- cubic Ba$_4$Cu$_3$O$_9$Sc (space group Pm-3n), temp. 600 K: DFT-r2SCAN (remark: metallic, and in good metals electrons carry most of the heat; the lattice part leaves out scattering by electrons, so may be too high) phonon thermal conductivity (κ$_{ph}$) 2.3 W m⁻¹ K⁻¹, lattice thermal conductivity without isotope scattering 2.3 W m⁻¹ K⁻¹, lattice thermal conductivity including grain-boundary scattering (100 nm grains) 1.9 W m⁻¹ K⁻¹, lattice contribution to the thermal diffusivity 0.84 mm²/s, constant-volume heat capacity 2.69 MJ/(m³ K), heat-capacity-weighted anharmonic linewidth (% of frequency) 5.8
- monoclinic Ag$_2$Cr$_2$S$_6$Sn (space group C2/m), temp. 600 K: DFT-r2SCAN a-axis lattice thermal conductivity 2.3 W m⁻¹ K⁻¹, κ$_L$,b 2.2 W m⁻¹ K⁻¹, c-axis phonon thermal conductivity k$_{ph}$ 3.0 W m⁻¹ K⁻¹
- tetragonal AlCu$_2$InS$_4$ (space group I-4), temp. 300 K: DFT-r2SCAN phonon thermal conductivity (κ$_{ph}$) 6.3 W m⁻¹ K⁻¹, lattice thermal conductivity without isotope scattering 6.3 W m⁻¹ K⁻¹, lattice thermal conductivity including grain-boundary scattering (100 nm grains) 2.6 W m⁻¹ K⁻¹, lattice contribution to the thermal diffusivity 3.3 mm²/s, constant-volume heat capacity 1.87 MJ/(m³ K), heat-capacity-weighted anharmonic linewidth (% of frequency) 3.6
- rhombohedral F$_6$IrNi (space group R-3), temp. 300 K: r2SCAN+U a-axis lattice thermal conductivity 9.5 W m⁻¹ K⁻¹, κ$_L$,b 9.5 W m⁻¹ K⁻¹, c-axis phonon thermal conductivity k$_{ph}$ 13 W m⁻¹ K⁻¹